Calculated properties

Compound	Symmetry	Functional	Mass density [g/cc]	Energy relative to competing phases [meV/atom]	Atomisation energy per atom [eV/atom]	Density of states at the Fermi energy [per eV per atom]
Hf2NBr2	P-3m1	r2SCAN+rVV10	9.28	92	5.76	0.25